Computed values

## TaWN (space group P3m1)
GGA-PBEsol results
density of states within about 0.2 eV of the Fermi energy: 0.570 states/eV per atom
average electron speed at the Fermi level: 6.357 10⁵ m/s
Voigt–Reuss–Hill shear modulus: 102.0 GPa
VRH Young's modulus: 276.2 GPa
single-crystal elastic constant C11: 444.5 GPa
single-crystal elastic constant C12: 189.9 GPa

## tetragonal Cu₂BaS₂
r2SCAN+rVV10 results
remark: doubtful: it includes the strain energy of another functional's geometry
enthalpy of formation: -1.18 eV/atom

## TaHfC₂ (space group P4/nmm, tetragonal)
revPBE results
remark: doubtful: it includes the strain energy of another functional's geometry
enthalpy of formation: -0.82 eV/atom

## tin monoarsenide (space group I4mm, tetragonal)
r²SCAN results
volume per atom: 24.9 Å^3/atom